Simulation summary

formula & symmetry & theory & formation energy [eV per atom] \\
\hline
Ta3Fe7NiPt & P3m1 & r²SCAN & -0.1 \\
Sc$_2$SnSb & R$\bar{3}$m & optB86b-vdW & -0.7 \\
Sr$_2$ZnS$_3$ & Pnma & r2SCAN+rVV10 & -2.0 \\
MgHgTe$_2$ & Pmn2$_1$ & r2SCAN+rVV10 & -0.6 \\
spinel MgSc2Se4 & Fd-3m & r²SCAN & -1.8 \\
α-LiMgN & F$\bar{4}$3m & r²SCAN & -0.8 \\
BeGeAs2 & I-42d & r²SCAN & -0.2 \\
MgAl$_2$GeN$_4$ & I$\bar{4}$2m & HSE & -1.0 \\
TaGa3 & I4/mmm & r²SCAN & -0.2 \\
Ag6VF12 & P-1 & r2SCANh & -1.8 \\
LiMgAlF$_6$ & P321 & r2SCAN+rVV10 & -3.8 \\
ScPdBi & P6$_3$/mmc & r²SCAN & -0.6 \\